Compound, Functional, Remark, Electronic dielectric constant, Static dielectric constant
amorphous Al51Si39K10 oxide, r²SCAN+rVV10, a learned potential made the glass, 2.37, 6.26
amorphous La40Ta35Al25 oxide, r²SCAN+rVV10, a learned potential made the glass, 3.97, 20.5
non-crystalline 39.1Al₂O₃·37.7HfO₂·17.4SiO₂·5.8Y₂O₃, r²SCAN+rVV10, a learned potential made the glass, 3.32, 13.4
non-crystalline Ge₁₆Te₉Se₇₅, r²SCAN+rVV10, a learned potential made the glass, 7.66, 10.8
amorphous Ge20Sb14Se66, r²SCAN+rVV10, a learned potential made the glass, 6.93, 11.9
non-crystalline 84GeO₂·16PbO, r²SCAN+rVV10, a learned potential made the glass, 3.13, 8.65
non-crystalline 22TiO₂·78TeO₂, r²SCAN+rVV10, a learned potential made the glass, 4.86, 27.8
"an amorphous solid of 67.5% SiO2, 32.5% Na2O by moles", r²SCAN+rVV10, a learned potential made the glass, 2.17, 6.63
amorphous Ge75Nb18Bi7 oxide, r²SCAN+rVV10, a learned potential made the glass; the cells have voids, 3.02, 7.90
non-crystalline 81.8SnO₂·10.5In₂O₃·7.7SiO₂, r²SCAN+rVV10, a learned potential made the glass, 4.18, 13.9
non-crystalline 78.5SiO₂·10.5La₂O₃·11SrO, r²SCAN+rVV10, a learned potential made the glass, 2.66, 7.97
amorphous Al50Y38Zr12 oxide, r²SCAN+rVV10, a learned potential made the glass, 3.48, 13.5